When Si-Ce co-doped m-Hf<sub>0.5</sub>Zr<sub>0.5</sub>O<sub>2</sub> (P21/c), 3.12 cat% Si and 3.12 cat% Ce (zero stress, one Hf<sub>15</sub>Zr<sub>15</sub>SiCeO<sub>64</sub> special quasirandom structure (SQS)) is calculated with r²SCAN+rVV10, the effective coordination number of Ce is 6.5, the mean bond length of Ce is 2.241 Å, the effective coordination number of O is 3.2 and the mean bond length of O is 2.106 Å.

We ran r²SCAN+rVV10 on Ce-substituted Pca2₁ Hf<sub>0.5</sub>Zr<sub>0.5</sub>O<sub>2</sub>, 12.5% of cation sites (film constrained in plane to the (111) net of the polar phase, biaxially strained by 0%, own lowest-energy orientation, alloy modeled by one Hf<sub>14</sub>Zr<sub>14</sub>Ce<sub>4</sub>O<sub>64</sub> SQS) and found that its effective coordination number of Ce is 6.8, its mean bond length of Ce is 2.271 Å, its effective coordination number of Hf is 6.8, its mean bond length of Hf is 2.138 Å, its effective coordination number of Zr is 6.7 and its mean bond length of Zr is 2.149 Å.